Simulation summary

compound	system	functional	remark	result
isolated slab with 6 metal-atom layers built from bulk antipolar Pbca ZrO₂ in the (100) orientation	indexing cell 10.1 Å × 5.3 Å × 5.1 Å, O-to-NH substitution density of 1 per 27 Å² per side	one-shot HSE06 on r2SCAN+rVV10 orbitals and geometries	not checked against measurements; the bare film is only metastable	substitution energy relative to the clean slab, per O replaced by NH, with NH₃ as reactant and H₂O as by-product (negative if exothermic) 1.196 eV
free-standing Hf₀.₅Zr₀.₅O₂ slab (parent phase: polar orthorhombic Pca21, orientation: (001), cation layers: 6)	polar c axis, alternating Hf and Zr planes, 1 HF adsorbed on each surface per 26 Å² cell, surfaces labeled by the as-cut polarization	HSE06 on r2SCAN+rVV10 geometries	not checked against measurements; the film left that phase as it relaxed, and what it became depends on the search; rough, as the bare film leaves this phase	total-energy change on adsorption per HF added to the pristine slab (negative if stabilizing) -2.183 eV
free-standing (101) slab of tetragonal (P42/nmc) HfO₂ with 5 cation layers	orientation given for a 3.6 × 3.6 × 5.2 Å bulk cell, each surface carrying 1 adsorbed H₂O per 45 Å²	r2SCAN+rVV10	this method missed its lab check; the bare film is only metastable	total-energy change on adsorption per H₂O added to the pristine slab (negative if stabilizing) -1.881 eV